Relaxed structures from a DFT study of Hf on Si's site at the 90° Shockley partial in Si (Fd-3m)

They can include metastable forms and reference structures, such as a clean host or a free molecule. Learned potentials proposed many of the starting structures, and made any amorphous part.

The defect in the dipole's cell (HfSi575, charge -2), relaxed in r2SCAN:
576
Lattice="18.8433 -18.9121 -0.0004 21.0148 18.9121 -0.0003 0 0 15.3992" pbc="T T T"
Si 16.534 -15.371 0.036
Si 16.445 -13.009 0.017
Si 23.085 -12.992 0.041
Si 18.66 -12.215 0.023
Si 25.256 -12.154 0.043
Si 11.921 -9.876 0.012
Si 25.225 -9.821 0.005
Si 7.475 -6.669 0.036
Si 9.704 -5.798 0.036
Si 31.735 -2.738 0.045
Si 35.654 0.364 0.036
Si 35.335 2.726 0.017
Si 30.71 3.323 0.004
Si 30.702 5.749 0.02
Si 32.932 6.631 0.015
Si 26.253 9.045 0.008
Si 28.494 9.842 0.018
Si 21.755 12.206 0.014
Si 17.341 12.993 0.007
Si 23.972 12.991 0.031
Si 17.258 15.335 0.033
Si 19.427 16.16 0.04
Si 21.012 -16.155 0.069
Si 9.696 -3.38 0.059
Si 5.074 -2.753 0.084
Si 37.932 -0.395 0.08
Si 2.502 0.4 0.13
Si 8.649 2.901 0.128
Si 4.343 3.567 0.087
Si 23.878 15.351 0.058
Si 4.753 -0.395 0.226
Si 31.011 -0.482 0.52
Si 9.096 0.622 0.525
Si 11.359 0.632 1.429
Si 28.945 -0.632 1.732
Si 15.733 -0.396 1.718
Si 13.144 -3.479 1.828
Si 15.441 -2.744 1.837
Si 17.991 0.397 1.805
Si 18.276 2.748 1.842
Si 11.774 2.915 1.791
Si 13.988 3.603 1.817
Si 13.092 -13.03 1.941
Si 15.316 -12.217 1.939
Si 15.291 -9.847 1.916
Si 21.941 -9.849 1.927
Si 28.52 -9.784 1.888
Si 17.521 -9.059 1.916
Si 10.811 -9.041 1.94
Si 24.135 -9.043 1.927
Si 30.732 -6.763 1.892
Si 17.554 -6.696 1.886
Si 24.15 -6.703 1.902
Si 10.824 -6.634 1.949
Si 13.079 -5.862 1.877
Si 19.785 -5.902 1.892
Si 26.351 -5.934 1.891
Si 32.904 -5.928 1.907
Si 26.404 -3.605 1.884
Si 32.854 -3.587 1.925
Si 19.892 -3.543 1.868
Si 28.613 -2.931 1.873
Si 22.127 -2.738 1.883
Si 22.384 -0.386 1.862
Si 24.637 0.401 1.882
Si 24.961 2.745 1.89
Si 20.515 3.547 1.87
Si 27.266 3.471 1.907
Si 34.183 3.511 1.948
Si 27.332 5.85 1.92
Si 14.05 5.942 1.857
Si 20.627 5.906 1.887
Si 29.594 6.612 1.938
Si 16.252 6.721 1.864
Si 22.862 6.694 1.904
Si 9.686 6.811 1.874
Si 29.606 9.017 1.944
Si 16.27 9.07 1.882
Si 22.896 9.057 1.921
Si 11.902 9.83 1.885
Si 18.477 9.849 1.907
Si 25.13 9.838 1.935
Si 18.442 12.199 1.926
Si 20.64 12.999 1.938
Si 17.697 -16.148 1.964
Si 19.892 -15.354 1.984
Si 19.785 -12.999 1.953
Si 21.981 -12.202 1.959
Si 6.32 -5.894 1.965
Si 6.249 -3.52 1.999
Si 35.005 -2.754 1.951
Si 8.468 -2.653 2.018
Si 1.437 -0.402 2.038
Si 34.646 -0.405 2.012
Si 39.054 0.408 1.982
Si 31.959 2.66 1.963
Si 5.442 2.769 2.023
Si 7.568 3.666 2.039
Si 7.509 5.998 1.975
Si 25.107 12.21 1.954
Si 20.545 15.355 1.96
Si 22.742 16.147 1.984
Si 32.37 0.323 2.201
Si 5.816 0.42 2.181
Si 8.092 -0.313 2.379
Si 12.368 -0.305 3.427
Si 14.658 0.407 3.613
Si 12.021 -2.649 3.743
Si 19.072 -0.398 3.742
Si 14.991 2.753 3.735
Si 10.771 3.764 3.741
Si 18.64 -9.841 3.846
Si 14.167 -9.054 3.838
Si 20.853 -9.046 3.848
Si 27.422 -9.034 3.818
Si 14.194 -6.673 3.807
Si 20.884 -6.687 3.822
Si 27.426 -6.712 3.818
Si 29.644 -6.021 3.817
Si 16.447 -5.905 3.805
Si 23.098 -5.882 3.826
Si 29.658 -3.714 3.813
Si 16.545 -3.541 3.77
Si 23.207 -3.525 3.809
Si 18.805 -2.75 3.787
Si 25.43 -2.731 3.81
Si 25.78 -0.388 3.772
Si 28.11 0.273 3.786
Si 21.327 0.404 3.786
Si 28.406 2.639 3.818
Si 21.604 2.755 3.795
Si 17.211 3.549 3.764
Si 23.868 3.539 3.817
Si 17.315 5.909 3.79
Si 23.968 5.902 3.83
Si 10.778 6.071 3.786
Si 19.535 6.698 3.811
Si 26.226 6.663 3.847
Si 12.995 6.754 3.786
Si 12.997 9.076 3.808
Si 19.568 9.054 3.831
Si 21.784 9.848 3.845
Si 15.193 9.856 3.813
Si 15.161 12.192 3.826
Si 17.346 12.999 3.849
Si 21.011 -16.153 3.918
Si 16.569 -15.348 3.887
Si 16.464 -12.989 3.867
Si 23.085 -12.99 3.891
Si 18.676 -12.201 3.874
Si 25.256 -12.152 3.894
Si 11.929 -9.86 3.863
Si 25.227 -9.817 3.856
Si 7.473 -6.664 3.886
Si 9.704 -5.796 3.885
Si 9.695 -3.378 3.909
Si 5.074 -2.752 3.934
Si 31.801 -2.849 3.877
Si 38.019 -0.389 3.906
Si 35.792 0.414 3.879
Si 35.378 2.761 3.876
Si 30.743 3.376 3.872
Si 4.343 3.569 3.936
Si 30.72 5.787 3.869
Si 32.953 6.654 3.867
Si 26.254 9.045 3.86
Si 28.493 9.849 3.869
Si 21.754 12.208 3.864
Si 23.971 12.993 3.88
Si 17.258 15.349 3.87
Si 23.879 15.354 3.908
Si 19.435 16.159 3.885
Si 2.5 0.402 3.981
Si 8.646 2.901 3.978
Si 4.751 -0.394 4.077
Si 31.403 -0.556 4.166
Si 9.091 0.622 4.374
Si 11.355 0.632 5.279
Si 15.733 -0.395 5.564
Si 17.99 0.4 5.647
Si 11.773 2.915 5.641
Si 28.52 -9.787 5.738
Si 30.734 -6.764 5.746
Si 17.559 -6.69 5.735
Si 13.08 -5.859 5.727
Si 19.79 -5.897 5.741
Si 26.383 -5.888 5.743
Si 13.144 -3.477 5.678
Si 19.899 -3.538 5.715
Si 26.47 -3.542 5.738
Si 28.698 -2.841 5.745
Si 15.442 -2.742 5.686
Si 22.137 -2.735 5.728
Si 29.278 -0.559 5.69
Si 22.437 -0.388 5.703
Si 24.715 0.387 5.721
Si 24.983 2.737 5.737
Si 18.276 2.751 5.689
Si 20.515 3.548 5.715
Si 13.986 3.604 5.666
Si 14.048 5.945 5.706
Si 20.626 5.906 5.735
Si 16.252 6.719 5.719
Si 9.685 6.808 5.723
Si 16.273 9.065 5.741
Si 11.901 9.83 5.736
Si 17.708 -16.141 5.822
Si 19.901 -15.347 5.838
Si 13.11 -13.01 5.793
Si 19.793 -12.99 5.806
Si 15.331 -12.204 5.79
Si 21.989 -12.192 5.811
Si 15.299 -9.836 5.767
Si 21.953 -9.836 5.777
Si 17.528 -9.052 5.766
Si 10.813 -9.035 5.791
Si 24.149 -9.022 5.777
Si 24.177 -6.675 5.753
Si 10.825 -6.63 5.799
Si 32.923 -5.972 5.763
Si 6.318 -5.891 5.816
Si 32.869 -3.65 5.783
Si 35.01 -2.766 5.794
Si 34.821 -0.4 5.825
Si 32.63 0.366 5.847
Si 32.006 2.666 5.791
Si 27.29 3.452 5.755
Si 34.211 3.536 5.801
Si 27.343 5.839 5.767
Si 7.508 5.997 5.825
Si 29.598 6.624 5.786
Si 22.86 6.696 5.752
Si 29.607 9.027 5.792
Si 22.895 9.059 5.769
Si 25.129 9.841 5.784
Si 18.476 9.854 5.756
Si 18.442 12.206 5.774
Si 25.106 12.212 5.804
Si 20.642 13.001 5.79
Si 20.546 15.356 5.812
Si 22.743 16.149 5.836
Si 6.248 -3.518 5.85
Si 8.468 -2.653 5.869
Si 1.442 -0.399 5.898
Si 39.062 0.412 5.85
Si 5.439 2.768 5.874
Si 7.566 3.664 5.89
Si 5.812 0.42 6.033
Si 8.089 -0.313 6.23
Si 12.367 -0.304 7.276
Si 31.399 -0.528 7.547
Si 14.657 0.408 7.459
Si 16.546 -3.54 7.618
Si 18.806 -2.75 7.632
Si 12.021 -2.649 7.593
Si 19.075 -0.397 7.577
Si 28.16 0.272 7.646
Si 21.332 0.404 7.61
Si 14.991 2.753 7.583
Si 21.605 2.756 7.638
Si 17.21 3.549 7.614
Si 10.771 3.764 7.592
Si 17.315 5.909 7.644
Si 10.778 6.07 7.636
Si 12.995 6.753 7.637
Si 16.571 -15.347 7.744
Si 16.465 -12.988 7.721
Si 23.085 -12.989 7.743
Si 18.677 -12.2 7.726
Si 25.257 -12.151 7.744
Si 11.93 -9.859 7.714
Si 18.641 -9.84 7.696
Si 25.228 -9.816 7.706
Si 14.168 -9.053 7.688
Si 20.854 -9.045 7.698
Si 27.423 -9.032 7.666
Si 7.472 -6.663 7.737
Si 14.194 -6.672 7.656
Si 20.886 -6.686 7.669
Si 27.429 -6.71 7.666
Si 29.645 -6.015 7.672
Si 16.447 -5.904 7.654
Si 23.099 -5.879 7.674
Si 9.703 -5.796 7.736
Si 29.672 -3.706 7.681
Si 23.211 -3.522 7.655
Si 31.811 -2.832 7.689
Si 25.433 -2.722 7.66
Si 25.801 -0.38 7.664
Si 28.416 2.641 7.689
Si 35.38 2.761 7.735
Si 30.749 3.375 7.7
Si 23.87 3.538 7.656
Si 30.724 5.786 7.704
Si 23.969 5.902 7.674
Si 19.535 6.698 7.659
Si 26.226 6.662 7.688
Si 32.956 6.656 7.717
Si 26.254 9.045 7.705
Si 12.997 9.076 7.659
Si 19.568 9.054 7.679
Si 21.784 9.848 7.695
Si 15.195 9.852 7.674
Si 28.492 9.851 7.719
Si 15.164 12.186 7.695
Si 21.754 12.208 7.715
Si 17.347 12.998 7.702
Si 23.971 12.993 7.731
Si 17.259 15.348 7.719
Si 19.437 16.159 7.74
Si 21.011 -16.152 7.775
Si 9.694 -3.378 7.76
Si 5.073 -2.752 7.786
Si 38.026 -0.388 7.784
Si 2.498 0.402 7.843
Si 35.803 0.414 7.773
Si 8.646 2.9 7.828
Si 4.343 3.569 7.789
Si 23.878 15.354 7.759
Si 4.75 -0.394 7.932
Si 9.091 0.621 8.225
Si 11.356 0.632 9.129
Si 15.734 -0.396 9.409
Si 32.448 0.338 9.448
Si 13.144 -3.478 9.527
Si 15.441 -2.743 9.534
Si 22.393 -0.385 9.545
Si 17.991 0.398 9.487
Si 18.277 2.749 9.537
Si 11.773 2.914 9.491
Si 13.987 3.602 9.516
Si 13.098 -13.025 9.646
Si 15.321 -12.214 9.641
Si 15.294 -9.844 9.617
Si 21.942 -9.848 9.628
Si 28.52 -9.784 9.587
Si 17.523 -9.057 9.616
Si 10.811 -9.04 9.642
Si 24.136 -9.04 9.628
Si 30.733 -6.761 9.597
Si 17.555 -6.694 9.585
Si 24.153 -6.699 9.604
Si 10.824 -6.633 9.649
Si 13.079 -5.861 9.577
Si 19.786 -5.901 9.589
Si 26.354 -5.929 9.592
Si 32.909 -5.939 9.616
Si 26.41 -3.598 9.589
Si 32.864 -3.603 9.624
Si 19.894 -3.541 9.561
Si 28.622 -2.927 9.614
Si 35.011 -2.758 9.641
Si 22.129 -2.736 9.573
Si 24.649 0.398 9.554
Si 24.965 2.743 9.584
Si 31.973 2.664 9.618
Si 20.515 3.548 9.561
Si 27.27 3.466 9.599
Si 27.335 5.847 9.612
Si 14.049 5.942 9.555
Si 20.627 5.907 9.583
Si 29.595 6.614 9.629
Si 16.252 6.72 9.575
Si 22.862 6.695 9.599
Si 9.686 6.81 9.573
Si 29.606 9.019 9.639
Si 16.271 9.068 9.602
Si 22.896 9.058 9.618
Si 11.902 9.832 9.586
Si 18.477 9.849 9.605
Si 25.13 9.838 9.632
Si 18.443 12.198 9.623
Si 20.641 12.999 9.643
Si 17.698 -16.147 9.681
Si 19.893 -15.353 9.693
Si 19.786 -12.997 9.659
Si 21.982 -12.201 9.662
Si 6.319 -5.893 9.668
Si 6.248 -3.52 9.702
Si 8.467 -2.653 9.72
Si 28.999 -0.632 9.708
Si 34.692 -0.404 9.653
Si 39.057 0.409 9.725
Si 5.441 2.768 9.725
Si 34.191 3.518 9.656
Si 7.568 3.665 9.74
Si 7.509 5.998 9.675
Si 25.107 12.21 9.654
Si 20.545 15.355 9.665
Si 22.742 16.147 9.688
Si 1.439 -0.401 9.761
Si 5.812 0.42 9.887
Si 8.09 -0.313 10.082
Si 31.007 -0.505 11.034
Si 12.372 -0.305 11.125
Si 14.663 0.406 11.309
Si 12.022 -2.649 11.443
Si 19.056 -0.4 11.426
Si 14.993 2.752 11.433
Si 10.773 3.765 11.441
Si 18.63 -9.853 11.547
Si 14.159 -9.064 11.538
Si 20.843 -9.056 11.548
Si 27.42 -9.038 11.517
Si 14.19 -6.68 11.506
Si 20.872 -6.697 11.52
Si 27.419 -6.718 11.517
Si 29.638 -6.032 11.527
Si 16.442 -5.91 11.504
Si 23.083 -5.894 11.525
Si 29.641 -3.728 11.548
Si 16.542 -3.545 11.467
Si 23.18 -3.54 11.507
Si 18.8 -2.754 11.48
Si 25.395 -2.753 11.513
Si 31.741 -2.751 11.495
Si 25.641 -0.402 11.511
Si 21.302 0.406 11.458
Si 28.36 2.624 11.526
Si 21.597 2.756 11.488
Si 17.214 3.545 11.464
Si 23.86 3.542 11.506
Si 30.703 5.754 11.548
Si 17.318 5.904 11.494
Si 23.966 5.904 11.524
Si 10.779 6.071 11.485
Si 19.536 6.697 11.51
Si 26.224 6.664 11.539
Si 12.997 6.751 11.485
Si 12.998 9.072 11.507
Si 19.569 9.055 11.531
Si 21.785 9.846 11.545
Si 15.185 9.874 11.528
Si 17.343 12.991 11.545
Si 21.011 -16.155 11.625
Si 16.538 -15.369 11.597
Si 16.447 -13.007 11.573
Si 23.084 -12.992 11.593
Si 18.662 -12.213 11.577
Si 25.255 -12.154 11.594
Si 11.922 -9.875 11.564
Si 25.225 -9.821 11.556
Si 7.475 -6.669 11.587
Si 9.704 -5.798 11.586
Si 9.696 -3.379 11.609
Si 5.072 -2.753 11.637
Si 37.949 -0.394 11.622
Si 27.894 0.279 11.559
Si 35.682 0.368 11.631
Si 35.342 2.727 11.596
Si 30.713 3.331 11.557
Si 4.342 3.567 11.64
Si 32.934 6.633 11.567
Si 26.253 9.045 11.556
Si 28.494 9.842 11.569
Si 15.145 12.219 11.552
Si 21.754 12.206 11.566
Si 23.971 12.992 11.582
Si 17.262 15.332 11.558
Si 23.877 15.352 11.611
Si 19.43 16.16 11.589
Si 2.498 0.4 11.7
Si 8.648 2.9 11.678
Si 4.75 -0.395 11.787
Si 9.096 0.622 12.074
Si 11.361 0.632 12.978
Si 15.734 -0.397 13.263
Si 17.991 0.396 13.346
Si 11.775 2.915 13.34
Si 28.519 -9.788 13.437
Si 30.725 -6.781 13.445
Si 17.544 -6.707 13.435
Si 13.079 -5.863 13.426
Si 19.774 -5.911 13.44
Si 26.356 -5.919 13.442
Si 26.421 -3.585 13.437
Si 13.144 -3.48 13.377
Si 19.879 -3.55 13.414
Si 28.619 -2.846 13.446
Si 15.442 -2.745 13.385
Si 22.109 -2.744 13.427
Si 29.068 -0.538 13.434
Si 22.337 -0.389 13.401
Si 24.569 0.403 13.416
Si 18.277 2.746 13.389
Si 24.948 2.743 13.436
Si 20.514 3.546 13.414
Si 13.989 3.602 13.366
Si 14.05 5.943 13.405
Si 20.627 5.906 13.434
Si 16.253 6.719 13.42
Si 9.686 6.807 13.423
Si 16.271 9.067 13.443
Si 11.903 9.817 13.436
Si 17.691 -16.154 13.523
Si 19.888 -15.358 13.539
Si 13.059 -13.082 13.492
Si 19.783 -13.002 13.506
Si 15.288 -12.247 13.489
Si 21.979 -12.203 13.511
Si 15.277 -9.868 13.466
Si 21.941 -9.849 13.477
Si 17.509 -9.073 13.466
Si 10.809 -9.044 13.491
Si 24.136 -9.039 13.477
Si 24.154 -6.697 13.453
Si 10.823 -6.636 13.499
Si 6.32 -5.895 13.516
Si 32.866 -5.88 13.459
Si 6.25 -3.522 13.55
Si 32.83 -3.501 13.474
Si 35.04 -2.794 13.493
Si 34.581 -0.499 13.524
Hf 31.832 -0.235 13.473
Si 31.869 2.508 13.481
Si 34.101 3.44 13.5
Si 27.257 3.466 13.452
Si 27.329 5.845 13.466
Si 7.509 5.996 13.524
Si 29.596 6.596 13.483
Si 22.862 6.694 13.451
Si 29.607 9.006 13.491
Si 22.897 9.057 13.469
Si 25.131 9.838 13.483
Si 18.475 9.855 13.457
Si 18.439 12.208 13.476
Si 25.108 12.209 13.503
Si 20.639 13 13.491
Si 20.54 15.356 13.514
Si 22.738 16.147 13.537
Si 8.469 -2.653 13.568
Si 1.413 -0.405 13.603
Si 39.014 0.397 13.559
Si 5.444 2.767 13.574
Si 7.569 3.664 13.59
Si 5.822 0.42 13.733
Si 8.096 -0.313 13.93
Si 12.372 -0.305 14.976
Si 14.662 0.406 15.162
Si 29.642 -3.727 15.347
Si 16.542 -3.546 15.32
Si 18.8 -2.755 15.337
Si 12.022 -2.649 15.292
Si 19.055 -0.4 15.29
Si 25.626 -0.403 15.329
Si 27.872 0.285 15.286
Si 21.301 0.406 15.333
Si 14.993 2.752 15.284
Si 21.596 2.756 15.344
Si 17.214 3.545 15.314
Si 10.773 3.765 15.292
Si 17.318 5.904 15.341
Si 10.779 6.071 15.336
Si 12.997 6.751 15.337
Si 18.629 -9.854 15.394
Si 14.158 -9.065 15.387
Si 20.842 -9.057 15.397
Si 27.421 -9.038 15.366
Si 14.19 -6.681 15.356
Si 20.87 -6.699 15.369
Si 27.42 -6.718 15.365
Si 29.639 -6.032 15.363
Si 16.442 -5.91 15.355
Si 23.082 -5.896 15.374
Si 23.177 -3.541 15.355
Si 25.391 -2.755 15.356
Si 28.354 2.625 15.382
Si 23.859 3.542 15.364
Si 23.966 5.905 15.378
Si 19.536 6.697 15.36
Si 26.224 6.665 15.392
Si 12.998 9.072 15.36
Si 19.569 9.055 15.379
Si 21.786 9.846 15.395
Si 15.184 9.878 15.36
Si 15.142 12.224 15.371
